Y3ZnN [Pnma], (010) facet; r²SCAN; surface energy: 1.28 J/m2
GeVTe6 [C2/m], (100) facet; r²SCAN+rVV10; surface energy: 0.17 J/m2
Sc5Pt3 [P63/mcm], (0001) facet; r²SCAN; surface energy: 1.19 J/m2
BaGe(AsO4)2 [C2/m], (11-2) facet; r²SCAN; surface energy: 0.61 J/m2
TaSi15B8P8 [C2], (221) facet; r²SCAN (remark: may be polar); surface energy: 1.56 J/m2
Na2Sn2Se3 [I213], (100) facet; r²SCAN+rVV10; surface energy: 0.47 J/m2
AuCd8In15Ge8As32 [I-4], (110) facet; r²SCAN+rVV10; surface energy: 0.69 J/m2
NbMoB [Cmcm], (001) surface; r²SCAN; surface energy: 3.47 J/m2
Cs5P2I [I4/mcm], (114) facet; r²SCAN+rVV10 (remark: perhaps lowered by a distortion); surface energy: 0.26 J/m2
YVO4 [Cmcm], (111) facet; r²SCAN; surface energy: 0.85 J/m2
orthorhombic LaRhO3, (301) facet; r²SCAN (remark: may be polar); surface energy: 1.60 J/m2
Rb2AgNbS4 [Fddd], (012) surface; r²SCAN; surface energy: 0.18 J/m2
Zr2Mn3Ni [R-3m], (10-11) facet; r²SCAN; surface energy: 1.91 J/m2
Cd5OS4 [I-4m2], (118) facet; r²SCAN; surface energy: 0.60 J/m2
Ca8Ta11NbO38 [P2], (201) facet; r²SCAN; surface energy: 1.05 J/m2
Cu2ZnIn2S5 [C2221], (111) facet; r²SCAN (remark: may be polar); surface energy: 0.59 J/m2